Crystal  Symmetry  Functional  Remark  Formation energy referenced to the R3 phases of Hf3Si3N8 and Zr3Si3N8 [meV/atom]
triclinic Hf2N8Si3Zr  P1  r2SCAN meta-GGA  doubtful: it includes the strain energy of another functional's geometry  0.334